First-principles data

With PBEsol ΔSCF on r²SCAN+rVV10 geometries, we obtain for a Si atom (in Cl3Si; bonded to 3 Cl, and to Zr of the surface) of the adsorbed product of the step SiCl3* → SiCl2* + Cl* (earlier: Si2Cl6 dissociates at its bond to SiCl3; SiCl3 = trichlorosilyl) on clean (-111) face of ZrO2 in the monoclinic phase (coverage 0.75 per nm²) (remark: not checked against measurements; the product may have lower forms) a Si 2p3/2 binding energy minus that of Si bonded to 3 Cl and Si in gaseous Si2Cl6 of -2.66 eV.
With PBEsol ΔSCF on r²SCAN+rVV10 geometries, we obtain for a Si atom (in C6H15O3Si; bonded to 3 O, and to O of the surface) of reacted Si(OEt)4 (split into C6H15O3Si (on Hf and O) and C2H5O (on Hf)) on bare monoclinic HfO2(001) (coverage 0.95 per nm²) (remark: not checked against measurements; the surface is metastable, as it has a lower form; other products may be lower) a core-level Si 2p3/2 binding-energy shift (relative to Si bonded to 4 O in gaseous Si(OEt)4) of 1.27 eV.
With all-electron r²SCAN ΔSCF on r²SCAN+rVV10 geometries, we obtain for a Si atom (bonded to 3 H and N; one of 3 alike) of gaseous trisilylamine (SiH3(NSi2H6)) (isolated molecule) a Si 2p3/2 core-level shift with respect to Si bound to 4 H atoms in gaseous SiH4 of -0.02 eV.
With HSE06 ΔSCF on r²SCAN+rVV10 geometries, we obtain for a Si atom (in a molecule with no bond to the surface; bonded to 2 H and 2 N) of intact adsorbed SiH2(NMe2)2 on silanol-terminated SiO2 (α-cristobalite, (101) face) with 4.9 single ≡Si–OH sites per nm² (coverage 0.61 per nm²) (remark: not checked against measurements) a core-level Si 2p3/2 binding-energy shift (relative to Si bonded to 2 H and 2 N in gaseous SiH2(NMe2)2) of 0.50 eV.
Calculations on a Si atom (in Cl5Si2; bonded to 2 Cl and Si, and to P of the surface) of reacted Si2Cl6 (split into Cl5Si2 (on P) and Cl (on In)) on clean InP(110) slab (coverage 0.68 per nm²) with r²SCAN ΔSCF on r²SCAN+rVV10 geometries (remark: not checked against measurements; other products may be lower) yield a Si 2p3/2 binding energy minus that of Si bonded to 3 Cl and Si in gaseous Si2Cl6 of -2.11 eV, an initial-state contribution to the Si 2p3/2 core-level shift relative to Si bonded to 3 Cl and Si in gas-phase Si2Cl6 of -0.26 eV and a ΔBE_final-state(Si 2p3/2) vs. Si bonded to 3 Cl and Si in Si2Cl6(g) of -1.85 eV.
Calculations on a Si atom (in a molecule with no bond to the surface; bonded to 3 H and N) of intact adsorbed SiH3(NiPr2) on InGaZnO4 (amorphous, 6.9 surface OH per nm²) (coverage 0.86 per nm²) with PBEsol ΔSCF on r²SCAN+rVV10 geometries (remark: not checked against measurements; one small patch, and a learned potential made the glass; the surface is metastable, as it has a lower form) yield a Si 2p3/2 CLS (reference: Si bonded to 3 H and N in SiH3(NiPr2) gas) of -0.79 eV.
Calculations on a Si atom (in SiH3; bonded to 3 H, and to Si of the surface) of reacted Si2H6 (split into SiH3 (on Si) and ClH3Si (with Cl from the slab, with no bond to the surface)) on fully Cl-covered Si(111) (one terminal Cl per top Si) (coverage 0.87 per nm²) with PBEsol ΔSCF on r²SCAN+rVV10 geometries (remark: not checked against measurements; other products may be lower) yield a Si 2p3/2 binding energy minus that of Si bonded to 3 H and Si in gaseous Si2H6 of -1.48 eV.
Calculations on a Si atom (bonded to 3 H and N) of intact adsorbed SiH3(NMe2) on adsorbate-free CoSi2(111) cut to expose an intact Si-Co-Si sandwich layer (coverage 0.91 per nm²) with r²SCAN ΔSCF on r²SCAN+rVV10 geometries (remark: not checked against measurements; at best metastable, as a reacted form is lower) yield a core-level Si 2p3/2 binding-energy shift (relative to Si bonded to 3 H and N in gaseous SiH3(NMe2), after adding the adsorbate-free surface's work function) of -0.14 eV, an initial-state part of the Si 2p3/2 shift (relative to Si bonded to 3 H and N in gaseous SiH3(NMe2), after adding the adsorbate-free surface's work function) of 2.06 eV and a final-state (screening) part of the Si 2p3/2 shift (relative to Si bonded to 3 H and N in gaseous SiH3(NMe2), after adding the adsorbate-free surface's work function) of -2.20 eV.
Calculations on a Si atom (in H6NSi2; bonded to 3 H and N; one of 2 alike) of the adsorbed product of the step SiH3(NSi2H6) → SiH3* + NSi2H6* on bare TiN(100) (coverage 0.86 per nm²) with PBEsol ΔSCF on r²SCAN+rVV10 geometries (remark: not checked against measurements; the program warned about the relaxation's electronic state; the product may have lower forms) yield a vacuum-referenced Si 2p3/2 BE shift (adsorbate-free substrate's work function added) from the gas-phase SiH3(NSi2H6) value for Si with bonds to 3 H and N of -2.68 eV.
Calculations on a Si atom (in Cl2H3N2Si; bonded to N and 2 Cl, and to N of the surface) of the adsorbed product of the step N-SiCl3* + N2H4 → N-SiCl2(NHNH2)* + HCl (earlier: SiCl4 binds at N-H and loses Cl as HCl) on β-Si3N4 (0001) facet functionalized with NH2 at 6.0/nm² and NH at 6.0/nm² (coverage 0.67 per nm²) with HSE06 ΔSCF on r²SCAN+rVV10 geometries (remark: not checked against measurements; the product may have lower forms) yield a Si 2p3/2 core-level shift with respect to Si bound to 4 Cl atoms in gaseous SiCl4 of -3.49 eV.
Calculations on a Si atom (in C2H6ClSi; bonded to 2 C and Cl, and to O of the surface) of reacted SiMe2Cl2 (split into C2H6ClSi (on Ir and O) and Cl (on Ir)) on (111) surface of iridium with 25% of its fcc hollows occupied by oxygen in a 2×2 superstructure (coverage 0.98 per nm²) with PBEsol ΔSCF on r²SCAN+rVV10 geometries (remark: not checked against measurements; other products may be lower) yield a core-level Si 2p3/2 binding-energy shift (relative to Si bonded to 2 C and 2 Cl in gaseous SiMe2Cl2, after adding the adsorbate-free surface's work function) of -1.62 eV.
With r²SCAN ΔSCF on r²SCAN+rVV10 geometries, we obtain for a Si atom (in Cl3Si; bonded to 3 Cl, and to Ti of the surface) of the adsorbed product of the step Si2Cl6 → SiCl3* + SiCl3* (SiCl3 = trichlorosilyl) on bare rutile TiO2(110) (coverage 0.87 per nm²) (remark: not checked against measurements; the product may have lower forms) a Si 2p3/2 binding energy minus that of Si bonded to 3 Cl and Si in gaseous Si2Cl6 of -2.19 eV, an initial-state contribution to the Si 2p3/2 core-level shift relative to Si bonded to 3 Cl and Si in gas-phase Si2Cl6 of -0.70 eV and a ΔBE_final-state(Si 2p3/2) vs. Si bonded to 3 Cl and Si in Si2Cl6(g) of -1.49 eV.